{"formula": "CoSiTa", "sg": "Pnma, no. 62", "xc": "PET-OMat-S (machine-learned potential)", "Hill shear modulus [GPa]": 120.9, "aggregate Young's modulus Y (VRH) [GPa]": 307.2, "Poisson's ratio ν_H in the Hill approximation": 0.271, "longitudinal sound velocity v_l (polycrystalline) [km/s]": 5.877, "S-wave velocity of the polycrystalline material [km/s]": 3.295, "Debye temperature from elastic constants [K]": 460.6}
{"formula": "C3Si2Zr5", "sg": "R-3m, no. 166", "case": "on the lattice of Zr5Ga2C3", "xc": "DFT-PBEsol", "Hill shear modulus [GPa]": 101.8, "aggregate Young's modulus Y (VRH) [GPa]": 245.4, "C11 [GPa]": 278.3, "C12 [GPa]": 66.34, "C13 [GPa]": 79.65, "C33 [GPa]": 244.4}
{"formula": "Mn3MoO6", "sg": "R-3, no. 148", "xc": "MACE-MPA-0 (machine-learned potential)", "Hill shear modulus [GPa]": 45.71, "aggregate Young's modulus Y (VRH) [GPa]": 122.9, "C11 [GPa]": 211.5, "C12 [GPa]": 109.3, "C13 [GPa]": 97.13, "C33 [GPa]": 163.7}
{"formula": "SSe4TeZn6", "sg": "C222, no. 21", "xc": "SevenNet-l3i5 (machine-learned potential)", "Hill shear modulus [GPa]": 20.91, "aggregate Young's modulus Y (VRH) [GPa]": 55.92, "Poisson's ratio ν_H in the Hill approximation": 0.337, "longitudinal sound velocity v_l (polycrystalline) [km/s]": 4.121, "S-wave velocity of the polycrystalline material [km/s]": 2.043, "Debye temperature from elastic constants [K]": 236.8}
{"formula": "Hf2MgN", "sg": "R3m, no. 160", "xc": "MACE-MPA-0 (machine-learned potential)", "Hill shear modulus [GPa]": 49.31, "aggregate Young's modulus Y (VRH) [GPa]": 128.1, "ΔE relative to R-3m [meV/atom]": 16.15, "Poisson's ratio ν_H in the Hill approximation": 0.299, "longitudinal sound velocity v_l (polycrystalline) [km/s]": 4.234, "S-wave velocity of the polycrystalline material [km/s]": 2.267}
{"formula": "Mn2Co3Zn", "sg": "P-3m1", "xc": "MACE-MPA-0 (machine-learned potential)", "Hill shear modulus [GPa]": 82.75, "aggregate Young's modulus Y (VRH) [GPa]": 212.3, "C11 [GPa]": 305.6, "C12 [GPa]": 106.6, "C13 [GPa]": 77.57, "C33 [GPa]": 332.6}
{"formula": "Cs2Pt4S5Se", "sg": "Cm, no. 8", "xc": "PET-OMat-S (machine-learned potential)", "Hill shear modulus [GPa]": 13.76, "aggregate Young's modulus Y (VRH) [GPa]": 35.34, "Poisson's ratio ν_H in the Hill approximation": 0.284, "longitudinal sound velocity v_l (polycrystalline) [km/s]": 2.641, "S-wave velocity of the polycrystalline material [km/s]": 1.450, "Debye temperature from elastic constants [K]": 160.0}
{"formula": "K2TlAs", "sg": "Amm2", "xc": "DFT-PBEsol", "Hill shear modulus [GPa]": 8.00, "aggregate Young's modulus Y (VRH) [GPa]": 20.72, "Poisson's ratio ν_H in the Hill approximation": 0.295, "longitudinal sound velocity v_l (polycrystalline) [km/s]": 2.559, "S-wave velocity of the polycrystalline material [km/s]": 1.381, "Debye temperature from elastic constants [K]": 139.8}
{"formula": "MgHgZn2Se2S2", "sg": "Cm", "xc": "PET-OMat-S+D3(BJ) (machine-learned potential)", "Hill shear modulus [GPa]": 20.03, "aggregate Young's modulus Y (VRH) [GPa]": 53.87, "Poisson's ratio ν_H in the Hill approximation": 0.344, "longitudinal sound velocity v_l (polycrystalline) [km/s]": 4.048, "S-wave velocity of the polycrystalline material [km/s]": 1.972, "Debye temperature from elastic constants [K]": 231.0}
{"formula": "FeIr4Ru", "sg": "Pmmm, no. 47", "xc": "SevenNet-0 (machine-learned potential)", "Hill shear modulus [GPa]": 57.56, "aggregate Young's modulus Y (VRH) [GPa]": 161.7, "Poisson's ratio ν_H in the Hill approximation": 0.405, "longitudinal sound velocity v_l (polycrystalline) [km/s]": 4.419, "S-wave velocity of the polycrystalline material [km/s]": 1.767, "Debye temperature from elastic constants [K]": 247.8}
{"formula": "HfZr4Zn", "sg": "P4/mmm", "xc": "PET-OMat-S (machine-learned potential)", "Hill shear modulus [GPa]": 39.44, "aggregate Young's modulus Y (VRH) [GPa]": 103.3, "C11 [GPa]": 138.8, "C12 [GPa]": 55.75, "C13 [GPa]": 75.79, "C33 [GPa]": 122.0}
{"formula": "As2BaCaCu2", "sg": "P-3m1, no. 164", "xc": "PET-OMAD-S (machine-learned potential)", "Hill shear modulus [GPa]": 40.11, "aggregate Young's modulus Y (VRH) [GPa]": 98.63, "C11 [GPa]": 138.8, "C12 [GPa]": 36.92, "C13 [GPa]": 34.23, "C33 [GPa]": 78.67}